Relaxed structures from a DFT study of these cases:
- an O vacancy with added N near the interface of monoclinic HfO2(001) on amorphous SiO2
- an O vacancy near the interface of monoclinic HfO2(001) on amorphous SiO2

They can include metastable forms and reference structures, such as a clean host or a free molecule. Learned potentials proposed many of the starting structures, and made any amorphous part.

A periodic cell (Hf50NO177Si39, charge +3), relaxed in r2SCAN:
267
Lattice="11.4649 0 0 0.1224 11.5557 0 0 0 26.6217" pbc="T T T"
O 10.501 1.83 0.117
O 0.521 4.07 0.065
O 2.92 8.625 0.113
O 7.965 8.824 0.092
O 3.458 11.319 0.08
O 1.198 6.726 0.246
O 6.209 4.135 0.294
O 2.819 2.295 0.509
O 9.665 5.325 0.504
O 0.629 9.314 0.527
O 7.485 0.267 0.612
Hf 5.72 11.4 0.616
O 5.5 6.997 0.775
Hf 3.587 6.775 0.975
Hf 10.033 9.018 0.961
Hf 0.809 2.241 1.203
Hf 7.808 4.503 1.229
Hf 4.76 3.182 1.329
Hf 9.158 0.783 1.389
Hf 2.446 10.108 1.535
Hf 0.154 5.58 1.568
Hf 6.865 8.007 1.653
O 1.222 0.317 1.778
O 8.362 2.705 1.835
O 3.666 4.89 1.771
O 5.89 9.745 1.884
O 10.677 7.365 2.022
O 5.521 1.477 2.355
O 10.178 10.707 2.426
O 0.956 3.788 2.543
O 7.797 6.189 2.46
O 3.337 8.378 2.59
O 8.655 8.693 2.73
O 10.862 1.764 2.753
O 6.351 4.051 2.822
O 1.723 6.287 2.824
O 3.891 10.989 2.78
O 3.586 2.86 3.224
O 10.342 5.115 3.227
O 8.17 0.566 3.279
O 1.288 9.749 3.285
O 5.943 7.612 3.501
Hf 0.267 0.016 3.638
Hf 7.198 2.316 3.652
Hf 2.683 4.629 3.662
Hf 9.545 6.988 3.692
Hf 4.892 9.377 3.72
Hf 4.031 1.074 3.994
Hf 10.916 3.369 4.131
Hf 6.375 5.717 4.134
Hf 1.822 7.948 4.106
Hf 8.738 10.329 4.081
O 1.99 0.822 4.408
O 4.374 5.437 4.468
O 6.721 10.058 4.47
O 8.915 3.01 4.563
O 11.279 7.561 4.595
O 5.919 1.344 5.044
O 1.356 3.659 5.096
O 8.269 5.952 5.116
O 10.609 10.568 5.075
O 3.701 8.276 5.165
O 4.428 10.748 5.348
O 11.204 1.495 5.363
O 6.659 3.82 5.382
O 2.115 6.108 5.418
O 9.009 8.422 5.394
O 3.658 2.077 5.909
O 10.557 4.46 5.943
O 1.43 8.996 5.936
O 8.35 11.391 5.931
O 6.017 6.648 6.048
Hf 1.661 1.77 6.247
Hf 6.354 11.014 6.25
Hf 8.551 4.098 6.316
Hf 3.993 6.428 6.323
Hf 10.923 8.668 6.323
Hf 9.976 0.452 6.712
Hf 5.384 2.795 6.67
Hf 0.828 5.109 6.733
Hf 7.756 7.39 6.749
Hf 3.168 9.697 6.714
O 2.161 11.461 7.027
O 4.418 4.584 7.099
O 6.81 9.192 7.117
O 9.166 2.346 7.285
O 11.421 6.923 7.297
O 6.33 1.117 7.68
O 1.69 3.417 7.696
O 8.647 5.723 7.749
O 10.949 10.319 7.671
O 4.068 8.015 7.782
O 4.867 10.591 7.917
O 0.164 1.325 7.99
O 7.096 3.674 7.972
O 2.503 6.002 8.041
O 9.42 8.226 8.088
O 4.368 2.498 8.533
O 8.887 0.118 8.557
O 11.18 4.756 8.627
O 2.075 9.341 8.552
O 6.72 7.105 8.67
Hf 7.98 1.92 8.905
Hf 3.427 4.299 8.892
Hf 5.75 8.88 8.901
Hf 1.165 11.141 8.866
Hf 10.342 6.595 9.063
Hf 4.849 0.657 9.223
Hf 0.213 2.945 9.298
Hf 7.208 5.275 9.336
Hf 2.576 7.587 9.423
Hf 9.431 9.853 9.361
O 2.824 0.366 9.566
O 5.198 4.995 9.792
O 7.437 9.584 9.781
O 0.592 7.228 10.068
O 9.691 2.176 10.241
O 2.072 3.275 10.207
O 6.697 0.905 10.295
O 9.061 5.45 10.317
O 11.277 10.27 10.252
O 4.474 7.831 10.416
O 7.428 3.415 10.513
O 5.171 10.302 10.531
O 0.612 1.131 10.56
O 2.931 5.656 10.594
O 9.778 8.076 10.902
O 4.48 1.706 11.024
O 11.295 3.923 11.211
O 2.191 9.012 11.192
O 8.968 10.953 11.167
Hf 2.516 1.516 11.257
Hf 10.422 0.429 11.535
O 6.851 6.243 11.524
Hf 9.263 3.864 11.561
Hf 4.868 5.953 11.556
Hf 7.038 10.564 11.613
Hf 6.271 2.294 11.831
Hf 0.233 8.39 11.807
Hf 1.57 4.709 11.949
Hf 4.003 9.365 11.92
N 2.851 11.138 12.278
O 5.194 4.015 12.43
O 1.616 6.881 12.516
Hf 8.42 7.223 12.516
O 7.365 8.888 12.495
O 2.633 3.035 12.723
O 11.273 10.504 12.735
O 1.848 0.214 12.855
O 7.24 0.698 12.933
O 7.902 3.038 13.004
O 4.123 7.651 13.024
O 9.424 5.173 13.056
O 5.163 10.766 13.095
O 9.824 1.383 13.213
O 3.399 5.303 13.22
O 10.599 7.283 13.303
O 4.908 1.901 13.536
Si 4.037 3.457 13.5
O 0.517 4.895 13.591
Si 2.836 6.79 13.589
Si 8.322 1.651 13.778
Si 10.669 5.731 13.983
O 1.206 9.103 14.062
Si 4.858 0.384 14.236
Si 0.186 10.404 14.306
O 8.064 6.997 14.445
O 3.381 0.299 14.845
O 3.874 3.637 15.053
O 2.452 7.111 15.116
O 10.292 10.026 15.059
O 1 11.422 15.267
O 5.896 0.299 15.439
O 8.024 1.7 15.361
Si 1.73 8.499 15.532
O 10.528 5.468 15.564
Si 2.494 11.217 15.924
Si 8.044 7.172 16.051
O 2.765 9.614 16.051
Si 6.707 1.4 16.327
O 0.395 8.443 16.406
O 6.578 7.62 16.498
O 9.122 8.288 16.527
Si 10.402 9.214 16.477
O 5.817 2.743 16.557
Si 4.415 3.584 16.572
O 8.478 5.876 16.946
O 4.553 5.133 16.97
Si 10.034 5.456 17.137
O 2.593 0.324 17.336
O 3.243 2.885 17.422
O 4.303 7.737 17.606
O 7.056 0.723 17.735
O 10.448 10.257 17.672
Si 5.841 8.275 17.775
O 6.186 9.852 17.756
O 11.032 6.511 17.871
O 2.248 6.086 17.953
Si 3.86 6.206 17.982
O 10.116 4.157 18.129
Si 2.729 1.628 18.291
Si 6.924 10.966 18.691
Si 0.886 6.324 18.814
O 1.259 1.854 18.882
O 6.352 7.733 19.216
Si 10.001 10.535 19.206
O 8.382 10.551 19.268
O 3.849 1.367 19.391
O 4.51 5.847 19.415
O 10.58 0.362 19.619
Si 10.623 4.208 19.716
O 0.558 5.038 19.736
O 1.117 7.66 19.66
O 5.902 11.221 19.909
Si 0.229 1.438 20.07
Si 5.838 6.481 20.101
O 10.604 9.358 20.135
O 7.061 5.444 20.23
O 10.859 2.771 20.383
O 1.72 10.051 20.5
Si 4.707 0.677 20.569
Si 0.614 8.855 20.596
O 9.549 4.941 20.67
O 1.108 0.91 21.333
O 5.616 1.799 21.273
Si 8.117 5.012 21.384
O 3.738 11.498 21.536
O 5.355 6.887 21.593
Si 2.15 11.151 21.633
O 7.612 3.561 21.964
O 5.102 4.234 22.008
O 0.53 8.374 22.137
Si 6.111 2.986 22.23
Si 4.964 5.723 22.642
O 8.165 6.151 22.565
O 1.743 10.51 23.083
O 3.482 5.848 23.205
Si 0.762 9.251 23.468
O 5.993 2.367 23.74
O 5.97 5.816 23.91
Si 7.38 6.573 23.931
O 10.808 9.755 24.032
O 7.136 8.144 24.22
O 10.152 0.667 24.329
O 11.155 2.992 24.429
O 1.754 4.509 24.412
O 8.303 10.397 24.501
O 3.515 1.407 24.564
Si 3.225 5.102 24.618
O 1.371 8.318 24.632
Si 4.823 2.374 24.831
O 10.802 5.547 24.752
Si 9.829 10.742 24.817
O 4.212 3.853 24.962
Si 0.333 4.331 25.065
Si 11.08 1.608 25.204
O 8.21 6.011 25.216
Si 7.298 9.377 25.26
O 1.129 1.108 25.69
Si 9.723 6.227 25.737
O 5.966 10.165 25.702
O 3.438 6.129 25.791
Si 2.768 1.092 25.962
O 10.173 7.732 26.019
Si 1.416 8.197 26.222
O 5.26 1.792 26.311
O 9.986 10.769 26.446

A periodic cell (Hf50NO177Si39, charge +4, net moment 1 μB), relaxed in r2SCAN:
267
Lattice="11.4649 0 0 0.1224 11.5557 0 0 0 26.6217" pbc="T T T"
O 0.559 4.104 0.027
O 10.489 1.839 0.102
O 1.254 6.752 0.12
O 2.946 8.659 0.107
O 7.96 8.83 0.104
O 3.451 11.338 0.085
O 6.139 4.161 0.296
O 2.788 2.306 0.536
O 9.686 5.283 0.546
O 0.633 9.303 0.491
O 7.461 0.249 0.617
Hf 5.691 11.397 0.646
O 5.38 7.014 0.753
Hf 10.013 9.021 0.96
Hf 3.496 6.826 1.127
Hf 0.784 2.234 1.2
Hf 7.761 4.489 1.205
Hf 9.13 0.787 1.386
Hf 4.729 3.187 1.383
Hf 2.425 10.131 1.546
Hf 0.121 5.558 1.581
Hf 6.811 7.981 1.629
O 1.203 0.323 1.789
O 8.307 2.688 1.803
O 3.63 4.899 1.778
O 5.854 9.724 1.885
O 10.693 7.361 2.007
O 5.479 1.458 2.382
O 7.754 6.172 2.428
O 10.144 10.692 2.408
O 0.917 3.79 2.534
O 3.299 8.373 2.593
O 10.83 1.755 2.743
O 8.619 8.665 2.703
O 6.309 4.032 2.813
O 1.73 6.307 2.766
O 3.864 10.97 2.798
O 10.35 5.123 3.224
O 8.152 0.562 3.283
O 3.535 2.85 3.253
O 1.25 9.74 3.268
O 5.891 7.578 3.476
Hf 0.216 0.003 3.649
Hf 7.143 2.291 3.657
Hf 2.626 4.614 3.688
Hf 9.504 6.981 3.681
Hf 4.864 9.361 3.748
Hf 3.981 1.057 4.031
Hf 10.864 3.346 4.143
Hf 6.326 5.689 4.139
Hf 1.766 7.953 4.133
Hf 8.678 10.305 4.074
O 1.945 0.757 4.455
O 8.858 3.049 4.499
O 4.324 5.404 4.474
O 6.666 10.046 4.455
O 11.234 7.558 4.581
O 5.869 1.315 5.049
O 1.309 3.63 5.107
O 8.222 5.935 5.094
O 10.553 10.548 5.062
O 3.648 8.252 5.169
O 11.152 1.472 5.35
O 6.586 3.778 5.381
O 2.056 6.082 5.401
O 8.952 8.393 5.361
O 4.379 10.722 5.371
O 3.601 2.052 5.932
O 1.368 9.016 5.933
O 8.288 11.309 5.928
O 10.495 4.401 5.956
O 5.962 6.592 6.05
Hf 1.602 1.74 6.282
Hf 8.478 4.06 6.309
Hf 3.938 6.371 6.341
Hf 10.85 8.645 6.329
Hf 6.291 10.996 6.276
Hf 9.906 0.422 6.7
Hf 5.324 2.752 6.709
Hf 7.707 7.359 6.743
Hf 3.114 9.668 6.746
Hf 0.761 5.077 6.755
O 8.976 2.248 7.131
O 4.337 4.522 7.142
O 6.704 9.137 7.082
O 2.207 11.489 7.162
O 11.333 6.884 7.252
O 6.196 1.065 7.673
O 1.644 3.377 7.726
O 10.899 10.293 7.679
O 8.581 5.677 7.752
O 4.004 7.972 7.776
O 0.102 1.29 7.966
O 7.015 3.642 7.974
O 2.436 5.953 8.027
O 9.347 8.217 8.023
O 4.781 10.547 7.967
O 8.825 0.098 8.528
O 1.998 9.298 8.548
O 4.253 2.412 8.634
O 11.153 4.731 8.628
O 6.668 7.062 8.673
Hf 7.891 1.875 8.868
Hf 3.298 4.208 8.927
Hf 5.703 8.837 8.884
Hf 1.089 11.12 8.914
Hf 10.23 6.539 9.043
Hf 4.679 0.572 9.325
Hf 0.087 2.887 9.33
Hf 9.396 9.845 9.341
Hf 7.131 5.227 9.36
Hf 2.46 7.531 9.387
O 7.396 9.596 9.697
O 5.103 4.928 9.786
O 2.701 0.137 9.932
O 9.587 2.466 9.871
O 0.541 7.112 9.957
O 11.268 10.123 10.248
O 6.542 0.88 10.255
O 1.989 3.115 10.324
O 8.963 5.387 10.375
O 4.406 7.756 10.408
O 7.285 3.334 10.526
O 5.136 10.222 10.542
O 0.413 1.045 10.567
O 2.829 5.574 10.604
O 9.682 7.955 10.725
O 11.193 3.873 11.236
O 2.12 8.98 11.209
O 8.971 10.958 11.15
O 4.296 1.493 11.277
Hf 2.261 1.408 11.514
Hf 4.774 5.883 11.529
O 6.729 6.145 11.483
Hf 9.162 3.68 11.572
Hf 7.052 10.486 11.564
Hf 11.551 8.281 11.73
Hf 6.129 2.265 11.781
Hf 3.929 9.198 11.817
Hf 1.401 4.685 11.942
Hf 10.75 11.512 11.861
O 7.439 8.786 12.345
O 4.996 3.933 12.446
Hf 8.407 7.08 12.382
O 1.506 6.873 12.524
O 2.451 3.052 12.845
O 10.989 9.835 12.78
O 7.072 0.663 12.86
O 9.643 1.524 12.865
O 1.081 0.383 12.993
O 7.635 3.018 13.031
O 4.048 7.556 13.003
O 9.304 4.976 13.087
O 10.491 7.078 13.118
O 5.226 10.268 13.134
O 3.236 5.312 13.282
Si 3.775 3.718 13.539
Si 8.214 1.614 13.64
O 0.438 4.83 13.632
Si 2.698 6.833 13.605
N 3.927 0.8 13.832
O 4.57 1.857 13.876
Si 10.54 5.616 13.955
O 1.777 9.596 14.207
O 8.117 7.051 14.343
Si 1.111 11.116 14.405
Si 5.048 10.964 14.575
O 4.002 3.796 15.083
O 2.277 7.223 15.099
O 11.091 11.042 15.068
O 8.16 1.518 15.245
O 6.084 0.116 15.365
O 1.993 0.192 15.535
O 10.37 5.451 15.542
Si 1.505 8.593 15.522
O 8.925 9.312 15.453
O 4.164 10.127 15.589
Si 8.247 7.828 15.748
O 11.378 8.51 15.653
Si 10.394 9.802 15.916
Si 6.861 1.26 16.228
O 5.988 2.616 16.35
O 6.78 7.965 16.382
Si 4.624 3.474 16.543
Si 2.955 10.719 16.521
O 2.082 9.382 16.82
O 9.103 7.106 16.939
O 4.876 4.941 17.12
Si 10.257 5.979 17.078
O 3.472 2.619 17.253
O 10.361 10.265 17.437
O 0.199 6.647 17.536
O 4.582 7.596 17.596
O 7.176 0.69 17.684
O 3.364 0.006 17.756
Si 6.048 8.294 17.78
O 6.17 9.893 17.916
O 2.608 5.906 18.097
Si 4.195 6.08 18.063
O 9.963 4.825 18.206
Si 3.035 1.508 18.335
O 1.459 1.584 18.614
Si 7.001 11.016 18.739
Si 1.219 6.375 18.768
Si 10.077 10.515 19.011
O 6.637 7.694 19.177
O 8.467 10.546 19.258
O 10.668 0.345 19.418
O 4.845 5.797 19.503
O 3.99 1.724 19.6
Si 10.673 4.412 19.647
O 1.43 7.717 19.623
O 0.615 5.212 19.704
Si 0.32 1.452 19.776
O 10.984 2.844 19.821
O 10.778 9.321 19.852
O 5.999 11.415 19.935
Si 6.132 6.512 20.161
O 7.362 5.505 20.369
O 1.805 10.167 20.414
Si 0.764 8.915 20.458
Si 4.803 0.819 20.671
O 9.778 4.833 20.929
O 1.125 1.045 21.146
O 3.635 0.051 21.522
O 5.745 1.797 21.52
Si 2.154 11.294 21.541
Si 8.322 5.009 21.571
O 5.562 6.934 21.635
O 5.194 4.285 22.047
O 0.579 8.491 22.019
O 7.721 3.594 22.14
Si 6.208 3.058 22.378
Si 5.06 5.781 22.656
O 8.313 6.139 22.763
O 1.669 10.676 22.987
O 3.564 5.94 23.216
Si 0.761 9.36 23.363
O 6.043 2.543 23.919
O 5.998 5.83 23.975
Si 7.408 6.581 24.041
O 10.786 9.753 23.973
O 10.157 0.664 24.317
O 1.666 4.646 24.287
O 7.15 8.153 24.263
O 11.197 2.969 24.406
O 1.43 8.46 24.546
O 8.288 10.42 24.505
O 3.519 1.493 24.591
Si 3.148 5.146 24.553
O 10.694 5.498 24.746
Si 9.825 10.738 24.791
Si 4.807 2.472 24.918
O 4.115 3.943 25.027
Si 0.298 4.338 25.032
Si 11.086 1.596 25.197
Si 7.291 9.406 25.279
O 8.135 6.027 25.401
O 1.129 1.099 25.7
O 5.95 10.174 25.72
O 3.192 6.194 25.811
Si 9.697 6.202 25.792
Si 2.768 1.117 25.977
O 10.188 7.699 26.032
Si 1.468 8.285 26.13
O 5.215 1.831 26.377
O 9.993 10.752 26.423

A periodic cell (Hf50NO177Si39, charge +4, net moment 1 μB), relaxed in r2SCAN:
267
Lattice="11.4649 0 0 0.1224 11.5557 0 0 0 26.6217" pbc="T T T"
O 0.542 4.074 0.012
O 3.448 11.315 0.046
O 10.523 1.802 0.085
O 1.246 6.725 0.109
O 2.915 8.642 0.084
O 7.965 8.816 0.117
O 6.173 4.16 0.278
O 0.601 9.294 0.435
O 2.782 2.272 0.503
O 9.676 5.253 0.515
O 7.382 0.303 0.646
O 5.361 7.01 0.719
Hf 5.492 11.383 0.816
Hf 10.007 8.964 0.965
Hf 3.479 6.802 1.107
Hf 0.811 2.208 1.181
Hf 7.793 4.433 1.2
Hf 9.233 0.741 1.408
Hf 4.757 3.192 1.373
Hf 2.384 10.087 1.529
Hf 0.125 5.517 1.568
Hf 6.82 7.905 1.623
O 8.301 2.59 1.745
O 3.641 4.873 1.742
O 1.198 0.288 1.76
O 5.902 9.666 1.885
O 10.701 7.318 1.983
O 5.516 1.401 2.345
O 7.757 6.113 2.411
O 10.175 10.633 2.397
O 0.931 3.735 2.522
O 3.301 8.35 2.565
O 10.81 1.695 2.71
O 1.744 6.258 2.742
O 8.635 8.607 2.695
O 3.943 10.96 2.663
O 6.333 3.959 2.794
O 8.16 0.494 3.236
O 3.581 2.814 3.218
O 10.352 5.069 3.19
O 1.271 9.705 3.251
O 5.896 7.523 3.456
Hf 7.173 2.237 3.668
Hf 2.643 4.574 3.685
Hf 9.519 6.933 3.688
Hf 4.886 9.307 3.733
Hf 0.356 11.519 3.661
Hf 3.993 1.021 4.029
Hf 10.887 3.304 4.144
Hf 6.346 5.631 4.141
Hf 1.788 7.9 4.133
Hf 8.692 10.247 4.083
O 1.974 0.713 4.411
O 4.345 5.345 4.45
O 6.683 9.983 4.446
O 8.882 2.989 4.468
O 11.253 7.508 4.553
O 5.887 1.271 5.016
O 10.57 10.514 5.038
O 1.339 3.588 5.083
O 8.246 5.891 5.069
O 3.672 8.209 5.136
O 11.186 1.431 5.326
O 8.978 8.35 5.349
O 4.393 10.687 5.319
O 6.622 3.734 5.36
O 2.082 6.039 5.377
O 3.619 2.012 5.886
O 10.517 4.354 5.921
O 1.387 8.961 5.903
O 8.3 11.274 5.9
O 5.982 6.544 6.021
Hf 1.625 1.696 6.289
Hf 8.499 4.014 6.316
Hf 3.959 6.314 6.345
Hf 10.874 8.581 6.332
Hf 6.306 10.939 6.281
Hf 9.924 0.382 6.702
Hf 5.342 2.711 6.704
Hf 7.718 7.314 6.749
Hf 3.137 9.615 6.733
Hf 0.788 5.021 6.761
O 9.001 2.208 7.118
O 4.371 4.483 7.124
O 6.726 9.093 7.068
O 2.222 11.435 7.101
O 11.36 6.823 7.227
O 10.91 10.239 7.634
O 6.223 1.013 7.651
O 1.672 3.314 7.704
O 8.589 5.623 7.717
O 4.024 7.916 7.733
O 0.129 1.238 7.956
O 7.035 3.588 7.962
O 2.458 5.877 8.015
O 9.38 8.151 8.01
O 4.8 10.486 7.952
O 8.841 0.049 8.502
O 4.266 2.368 8.541
O 2.018 9.247 8.5
O 11.172 4.663 8.592
O 6.689 7.018 8.645
Hf 7.92 1.843 8.887
Hf 5.712 8.784 8.906
Hf 1.131 11.078 8.902
Hf 3.33 4.16 8.954
Hf 10.239 6.463 9.049
Hf 4.709 0.558 9.306
Hf 9.449 9.796 9.307
Hf 0.144 2.846 9.358
Hf 7.139 5.176 9.374
Hf 2.472 7.481 9.38
O 7.439 9.531 9.671
O 5.113 4.891 9.787
O 2.741 0.105 9.852
O 9.634 2.392 9.865
O 0.535 7.04 9.934
O 11.296 10.095 10.183
O 6.582 0.836 10.255
O 2.034 3.084 10.314
O 8.994 5.294 10.307
O 4.406 7.731 10.332
O 7.315 3.291 10.52
O 0.491 0.974 10.572
O 2.842 5.552 10.622
O 5.194 10.187 10.588
O 9.673 7.887 10.75
O 4.316 1.609 11.099
O 2.108 8.825 11.12
O 9.038 10.899 11.111
O 11.242 3.828 11.235
O 6.752 6.154 11.454
Hf 7.146 10.484 11.493
Hf 2.33 1.301 11.564
Hf 9.192 3.616 11.569
Hf 4.769 5.875 11.551
Hf 11.55 8.155 11.736
Hf 6.112 2.225 11.82
Hf 3.857 9.21 11.796
Hf 10.812 11.486 11.851
Hf 1.486 4.596 12.011
O 5.063 3.985 12.421
O 7.335 8.81 12.421
Hf 8.347 7.091 12.452
O 1.512 6.809 12.591
N 3.533 11.186 12.581
O 11.124 9.777 12.684
O 9.647 1.516 12.801
O 2.559 2.977 12.842
O 7.126 0.586 12.873
O 7.663 2.984 13.02
O 9.292 4.984 13.029
O 4.064 7.57 12.972
O 0.892 0.581 13.125
O 10.464 7.077 13.215
O 4.757 10.912 13.205
O 3.295 5.279 13.328
Si 8.248 1.589 13.633
O 4.836 1.938 13.643
Si 3.948 3.507 13.572
O 0.408 4.764 13.63
Si 2.747 6.803 13.635
Si 10.521 5.563 13.954
O 1.758 9.896 14.255
O 7.999 6.944 14.383
Si 4.819 0.528 14.46
Si 0.838 11.274 14.506
O 10.732 10.983 14.863
O 3.905 3.697 15.135
O 2.385 7.44 15.066
O 8.204 1.591 15.247
O 3.537 0.314 15.325
O 6.077 0.275 15.387
O 10.319 5.337 15.535
Si 1.756 8.871 15.547
O 9.052 9.041 15.493
Si 8.212 7.674 15.811
O 1.203 0.3 15.954
O 0.209 8.787 15.987
Si 10.382 9.805 15.961
Si 6.905 1.402 16.247
O 6.032 2.77 16.38
O 6.776 7.968 16.451
Si 2.742 11.297 16.533
Si 4.658 3.637 16.556
O 2.681 9.668 16.622
O 4.885 5.181 16.938
O 8.991 6.87 16.997
Si 10.212 5.817 17.091
O 10.179 10.437 17.411
O 3.591 2.942 17.526
O 0.131 6.54 17.513
O 7.201 0.817 17.701
O 4.563 7.748 17.665
Si 6.056 8.388 17.828
O 3.146 0.345 17.906
O 6.264 9.98 17.915
Si 4.191 6.2 18.004
O 2.602 6.006 18.074
O 9.971 4.681 18.252
Si 3.026 1.844 18.545
Si 1.177 6.37 18.736
O 1.461 2.056 18.831
Si 7.019 11.145 18.75
Si 10.065 10.675 19.003
O 6.615 7.777 19.238
O 10.776 0.456 19.35
O 4.867 5.798 19.412
O 8.475 10.757 19.361
O 1.304 7.74 19.57
Si 10.666 4.43 19.734
O 0.634 5.192 19.703
O 3.974 1.902 19.832
O 10.759 9.452 19.813
Si 0.327 1.582 19.897
O 5.943 11.515 19.89
O 10.881 2.885 20.137
Si 6.102 6.537 20.139
O 7.333 5.536 20.376
Si 0.71 8.957 20.427
O 1.818 10.15 20.431
Si 4.807 0.869 20.751
O 9.777 5.015 20.961
O 1.135 1.024 21.213
O 3.652 0.031 21.561
Si 8.307 5.094 21.584
O 5.486 6.91 21.611
Si 2.172 11.269 21.56
O 5.82 1.736 21.654
O 5.202 4.244 22.046
O 0.488 8.524 21.989
O 7.751 3.659 22.166
Si 6.259 3.065 22.421
Si 5.029 5.745 22.629
O 8.252 6.233 22.774
O 1.685 10.635 23.006
O 3.529 5.877 23.186
Si 0.749 9.336 23.353
O 6.106 2.61 23.989
O 5.949 5.826 23.966
O 10.811 9.747 24.048
Si 7.336 6.611 24.058
O 10.132 0.649 24.319
O 1.651 4.616 24.291
O 7.007 8.169 24.333
O 11.178 2.951 24.386
Si 3.134 5.114 24.543
O 1.415 8.391 24.507
O 8.284 10.37 24.483
O 3.568 1.48 24.567
O 10.668 5.473 24.723
Si 9.804 10.729 24.797
Si 4.838 2.474 24.938
Si 0.274 4.319 25.018
O 4.1 3.926 25.059
Si 11.097 1.574 25.167
Si 7.281 9.415 25.32
O 8.103 6.053 25.395
O 1.144 1.063 25.633
O 3.18 6.194 25.778
Si 9.673 6.185 25.767
O 6.025 10.295 25.827
Si 2.775 1.103 25.926
O 10.178 7.677 26.015
Si 1.443 8.251 26.095
O 5.205 1.824 26.404
O 9.88 10.775 26.452
